Calculated properties

crystal, space group, system, theory, remark, result
polar orthorhombic Pca21 phase of HfO2 with sulfur on 1.56% of the anion sites, -, "uniform switching with interconversion of polar and spacer layers, Hf32O63S supercell, no external stress", PBEsol, the same calculation in r2SCAN+rVV10 missed its lab check; real films switch at far lower fields, "forward intrinsic coercive field (maximum-slope estimate from the switching path) 13.8 MV/cm; ideal coercive field from the steepest point of the switching energy profile, backward 13.0 MV/cm"
amorphous indium gallium oxide with an atomic In:Ga ratio of 2:1, -, "O atom (neighbours Ga at 1.84 Å (which has 4 O), In at 2.06 Å (5 O), In at 2.10 Å (6 O)), sample from quench run 8, no defects, structurally rearranged to lower energy, line broadening of 1 eV, absolute energy scale set by the measured peak of ZnO", r²SCAN with half a core hole, not checked against measurements; a learned potential made the glass, O K-edge σ_abs at peak 1 of 2 0.68 Mb; cross section at the 2nd of 2 maxima in the O K-edge NEXAFS 1.27 Mb
wurtzite GaN, No. 186, "nearest-neighbor Al_Ga–Li_Ga pair, total magnetic moment 2 μB for q = 0 and 1 μB for q = -1", r²SCAN + one-dimensional multiphonon theory with HSE06 coupling, "from an extrapolated curve; near or past the s-wave limit, so it only shows fast capture; such values missed their lab check badly, and real capture can be far faster", "hole trapping cross-section at room temperature, direct multiphonon mechanism, trap charge -1 before capture 2.6e-13 cm²"
bixbyite In2O3, No. 206, "nearest-neighbor Hf_In–v_O pair, 6-coordinate In site, mean In–O bond length 2.19 Å, spin-only moments 0 μB (charge +3) and 1 μB (charge +2)", r2SCAN, the pair isn't bound at some charges; this method missed its lab check, (2+/3+) defect level above the top of the valence band 1.49 eV; (2+/3+) defect level below the bottom of the conduction band 0.18 eV
AlN(10-10) with all Al on-top sites singly occupied by NH2 and all N on-top sites by H, -, "band of the antisymmetric N-H stretch of hydrogen-bonded NH2 bonded to Al (2 modes per cell) at the reacting site after the step N-H* + N-Hf(NH2)3* → (N)2Hf(NH2)2* + NH3 (earlier: HfCl4 binds at N-H and loses Cl as HCl, then NH3 replaces the grafted group's Cl with NH2, releasing HCl (three times)), cell covering 0.9 square nanometres", PBEsol, not checked against measurements; the product may have lower forms, IR band intensity per simulation cell (electric field along the surface normal) 0.0 km/mol
initially clean monoclinic WO3(001) with 0.9 HBr per nm² adsorbed, -, simulation cell with a 1.08 nm² cross-section parallel to the surface, rev-vdW-DF2//r²SCAN+rVV10, -, "vacuum level offset between the modified and unmodified surfaces (modified minus unmodified), referenced to the bulk-like region of the slab 0.15 eV"
MoC, No. 187, "additional atom of rhenium, having replaced one Mo by kick-out, that Mo pushed off its site", r2SCAN, -, Re Bader charge 0.85 e; Re magnetic moment 0 Bohr magnetons; defect relaxation volume 18.6 Å³; minimum Re-C distance 2.04 Å; minimum Re-Mo distance 2.33 Å
the gas-phase ligand exchange BHCl2 + BH3 → BH2Cl + BH2Cl, -, -, ωB97X-D3(BJ), -, distance between the B and Cl atoms of the reacting bond in the first reactant 1.74 Å; Mayer bond order of the first reactant's reacting boron–chlorine bond 1.32; Hirshfeld stockholder charge of the first reactant's boron atom 0.16 e; length of the reacting B–H bond in the second reactant 1.20 Å; Mayer bond index for the B-H bond that reacts in the second reactant 0.98; Hirshfeld (stockholder) charge of boron in the second reactant 0.18 e
cubic (zinc blende) Al0.67Sc0.33N with 8.33% cation substitution by Hf and 8.33% anion substitution by C, -, "unstressed, disorder represented by a single Al28Sc16Hf4C4N44 quasirandom cell", r²SCAN+rVV10, -, average QTAIM atomic charge of Al 2.47 e; average QTAIM atomic charge of Sc 1.86 e; average QTAIM atomic charge of Hf 2.13 e; average QTAIM atomic charge of N -2.22 e; average QTAIM atomic charge of C -2.44 e
aqueous [Ca(SO4)(H2O)7], -, "square antiprismatic, singlet, ligand bound by 1 sulfuryl O; ligand, in any protonation state: sulfate", B3LYP-D4/C-PCM with no outer waters, -, bond length Ca–O(sulfuryl) 2.436 Å; shortest Ca–OH2 bond length 2.449 Å; longest Ca–water bond distance 2.529 Å
cleavage of the Si–O bond by aqueous HF2⁻ in the SiF3-OSiH3 cluster model of SiO2, -, "associative pathway, 2 additional explicit waters, etchant concentration 1 mol/L", ωB97M-V/C-PCM//B3LYP-D4, "this method missed its lab check; no saddle was found, so a constrained structure stands in for it", free energy of the Si–F bond-forming transition state TS1 relative to the isolated reactants at 25 °C 30.7 kJ mol⁻¹
"In-Ga-Zn oxide (amorphous, 1:2:1 metal atomic ratio)", -, "O atom (bonded to 2 Ga and 1 Zn; 3.71 Å from the defect) at interstitial H (charge +1; as a hydroxyl; nearest metals Ga at 2.3 Å, Ga at 2.6 Å, In at 2.7 Å, Ga at 2.8 Å and In at 3.0 Å)", r2SCAN, "not checked against measurements; a learned potential made the glass; without the cell's charged background, about 0.2 eV higher per unit of positive charge; with the core hole its sign may differ", initial-state O 1s core-level binding energy shift relative to the O average in the defect-free film 0.20 eV; initial-state ΔBE(O 1s) vs. the same atom without the defect 0.28 eV
"W_Sn-doped Zn2SnO4 (P4122) at 6.25% Sn-site occupancy, 7.7×10²⁰ cm⁻³", -, "neutral dopants on a regular lattice, r2SCAN cell of the dopant-free crystal, SOC off", r2SCAN, "not checked against measurements; dopant states pin the Fermi level, so the carrier count is an estimate", "mean energy of the lowest W d majority-channel level in the conduction band above the VB edge 2.12 eV; lower band edge of the lowest majority-channel W d resonance in the conduction band with respect to the VBM 2.11 eV; lowest majority-spin W d CB resonance, upper edge above E_v 2.13 eV; fractional occupation of the lowest-energy majority-spin W d level in the CB 100 %; W character of the lowest majority spin W d-derived conduction-band level 68 %"
interstitial Li in amorphous Ru80P20, -, "seeded in the largest open-volume sites and relaxed, site-averaged", r2SCAN, a learned potential made the glass, atoms-in-molecules (AIM) charge on Li at the saddle of the easiest diffusion jump 0.82 e; volume assigned to lithium by Bader partitioning at the transition state of the lowest-activation-energy hop 2.6 Å³; m_Li at the transition state (TS) of the lowest-barrier hop 0 Bohr magnetons; minimum Li–neighbour separation at the saddle point of the most facile hop 2.26 Å
unpassivated In0.5Ga0.5As(110) surface, -, "etch step *GaBr2 + HBr(g) → *GaBr2-Br + H (on 1 As), where Br is shared with In (HBr splitting its H-Br bond; once the site has reacted with 2 HBr), computational cell spanning 1.46 nm² in the surface plane", r²SCAN+rVV10, the alloy is an ordered stand-in, change in outward dipole moment per cell from the initial surface to the adsorbed products 0.02 e Å
amorphous gallium zinc oxide with an atomic Ga:Zn ratio of 1:1, -, "O atom (bonded to 2 Ga and 1 Zn at 1.87 to 1.95 Å), quenched, defect-free, sample ID 7", r²SCAN with semicore states, such values missed their lab check; a learned potential made the glass, ¹⁷O quadrupole coupling constant (C_Q) 5.50 MHz
rutile TiO2, No. 136, "substitutional vanadium impurity at the Ti site, total magnetic moment 1 μB for q = 0 and 2 μB for q = -1", HISS, "depends on the cell's size; such barriers missed their lab check, and real ones can be far lower", classical electron capture barrier at charge 0 from the configuration coordinate diagram 0.04 eV; Marcus barrier for electron capture in charge state 0 0.07 eV
gaseous AlCpMe2, -, name: (cyclopentadienyl)dimethylaluminium, binary-encounter-Bethe (BEB) theory on G0W0 levels//ωB97X-D3(BJ), this method missed its lab check, peak electron-impact TICS 21.9 Å²
"Br-adsorbed InP(110) (θ = 16.3 Br/nm², initially adsorbate-free surface)", -, "reaction HBr(g) → Br(surface) + 1/2 H2(g), simulation cell with a 1.47 nm² cross-section parallel to the surface", r²SCAN+rVV10, "this method missed its lab check on metals; a lower structure may exist; a rebuilt layer, which a real surface needn't reach", mean energy change of the reaction on going from zero to this coverage -0.78 eV
HF on Si-terminated IrSi(011) (cell axes b < a < c) pre-covered with 10.2 F/nm², -, 1.57 nm² of surface per periodic cell, rev-vdW-DF2, the surface itself rearranges; the layer rearranges into a lower form than its reference; an adsorbed state may be short-lived; the layer has a lower arrangement that the search missed; the search may have missed a lower arrangement of the layer; may include a further rebuilding of the surface, net Bader charge of the adsorbate 0.00 e; adsorption-induced work function change -0.13 eV; maximum harmonic vibrational wavenumber of the adsorbate 3627 1/cm
antipolar orthorhombic (Pbca) HfO2 co-doped with 3.12 cat.% Y and 3.12 cat.% V, -, "unstressed, disorder represented by a single Hf30YVO64 quasirandom cell", HSE06 on r²SCAN+rVV10 geometries, not checked against measurements, "energy difference from the polar Pca2_1 phase, E − E(Pca2_1) -2.2 meV per formula unit"
Ir(CH2CHCHCH2)* → Ir* + CH2CHCHCH2* on the Ir(100) surface, -, -, optB88-vdW//rev-vdW-DF2, this method puts whole depositions too far uphill, "surface reaction energy ΔE, each adsorbate in its own cell -0.07 eV"
"In-Ga-Zn oxide (amorphous, 1:4:1 metal atomic ratio)", -, "In atom (bonded to 6 O; 3.39 Å from the defect) at interstitial H (charge +1; as a hydroxyl; nearest metals Ga at 2.3 Å, Zn at 2.3 Å, Ga at 2.4 Å, Ga at 2.5 Å and In at 2.8 Å)", LAK on r²SCAN geometries, "such values missed their lab check, which had only other elements; a learned potential made the glass", C_Q (e²qQ/h) of ¹¹⁵In 127 MHz
amorphous gallium zinc oxide with an atomic Ga:Zn ratio of 1:5, -, "O atom (bonded to 4 Zn; 2.91 Å from the defect) at an O vacancy holding one H (charge -1; as H on metal; the missing O was bonded to 4 Zn; nearest metals Zn at 1.6 Å, Zn at 1.7 Å, Zn at 1.7 Å, Zn at 2.2 Å and Zn at 3.5 Å)", LAK on r²SCAN geometries, "such values missed their lab check; a learned potential made the glass; metals trap two of the electrons, and in HSE06 such forms are almost never as stable as charge +1", ¹⁷O quadrupole coupling constant (C_Q) -1.84 MHz